crystal	symmetry	functional	result
Sc2SnGe	P21/m	r2SCAN meta-GGA	⟨V_Bader⟩(Sc) 12.6 Å^3; ⟨V_Bader⟩(Sn) 32.2 Å^3; ⟨V_Bader⟩(Ge) 28.3 Å^3
ScCu6Ga4	P-6m2	r2SCAN meta-GGA	⟨V_Bader⟩(Sc) 12.5 Å^3; ⟨V_Bader⟩(Cu) 13.8 Å^3; ⟨V_Bader⟩(Ga) 15.2 Å^3
pyrite-type silicon diarsenide	Pa-3	r2SCAN meta-GGA	⟨V_Bader⟩(Si) 12.1 Å^3; ⟨V_Bader⟩(As) 21.7 Å^3
Rb2PaPu2S6	C2/m	r²SCAN+rVV10	⟨V_Bader⟩(Rb) 28.9 Å^3; ⟨V_Bader⟩(Pa) 20.3 Å^3; ⟨V_Bader⟩(Pu) 20.8 Å^3; ⟨V_Bader⟩(S) 33.6 Å^3